Computed values

Within RPBE//rev-vdW-DF2, HCOOH* dissociation into COOH* + H* on the Ir(111) surface at an acac coverage of 1.9 nm⁻² (1.61 nm² cell, acac: acetylacetonate) is found to have an activation barrier from the adsorbed reactant of 0.86 eV and a reverse activation barrier from the separately adsorbed products of 1.62 eV.
the reaction Rh(EtCp)(cod)* → Rh(cyclo[CH2CH2CHCHCH2CHCHCH])(EtCp)* + H* on Rh(111) precovered with 1.3 (EtCp) per nm² (1.57 nm² cell, cod: 1,5-cyclooctadiene) was studied in RPBE//rev-vdW-DF2 (remark: the reactant is unbound in this method, so this means little), where its activation barrier from the adsorbed reactant equals 1.21 eV.
the reaction Ru(C6H6)(tmm)* → Ru(cyclo[CCHCHCHCHCH])(tmm)* + H* on Ru(0001) precovered with 3.1 tmm per nm² (1.59 nm² cell, tmm: trimethylenemethane) was studied in r2SCAN+rVV10//rev-vdW-DF2 (remark: the same calculation in rev-vdW-DF2 missed its lab check on clean surfaces' barriers; the barrier may be too high, as the path starts above the reactants' lowest state), where its activation barrier from the adsorbed reactant equals 1.61 eV and its energy of the transition state relative to the gas-phase reactant equals 0.97 eV.
MoOCl4* → MoCl4* + O* on Mo(321) precovered with 7.2 CO/nm² (1.11 nm² cell) was studied in r2SCAN+rVV10//rev-vdW-DF2 (remark: the same calculation in rev-vdW-DF2 missed its lab check on clean surfaces' barriers; the layer rearranges into a higher form than its reference, and a lower one may exist; it may split as it lands; the saddle has no imaginary mode on a rigid slab; further bonds break past the saddle), where its activation barrier from the adsorbed reactant equals 0.22 eV.